Calculations on Au(Al) in 2H-AlN (charge +2, spin 1, about C3v symmetry, nucleus: Au with 4 N at 2.07 to 2.10 Å, part of the defect, 2.09 Å from the atom with the most spin) with PBEsol on HSE06 geometries (remark: transition-metal guests' couplings missed their lab check; the orbital term is left out, and may be large) yield an isotropic HFCC of gold-197 of -49.6 MHz and a dipolar part T of the ¹⁹⁷Au hyperfine coupling (A∥ = a_iso + 2T) of -12.3 MHz.
With DFT-HSE06, we obtain for Au on Si's site next to interstitial vanadium (V, which isn't a vacancy) in diamond cubic Si (space group Fd-3m) (charge 0, spin 1, about C3v symmetry, nucleus: Au with 4 Si at 2.34 to 2.44 Å and 1 V at 2.58 Å, part of the defect, 2.58 Å from the atom with the most spin) (remark: transition-metal guests' couplings missed their lab check) an isotropic HFCC of gold-197 of -18.1 MHz and a dipolar part T of the ¹⁹⁷Au hyperfine coupling (A∥ = a_iso + 2T) of -2.10 MHz.
Calculations on Au(i) in wurtzite GaN (space group P63mc) (charge +2, spin 1/2, about Cs symmetry, nucleus: Au with 2 N at 1.90 to 2.08 Å and 2 Ga at 2.33 to 2.42 Å, part of the defect, 1.9 Å from the atom with the most spin) with PBEsol on HSE06 geometries (remark: transition-metal guests' couplings missed their lab check; the orbital term is left out, and may be large) yield an isotropic HFCC of gold-197 of -54.2 MHz and a dipolar part T of the ¹⁹⁷Au hyperfine coupling (A∥ = a_iso + 2T) of -6.11 MHz.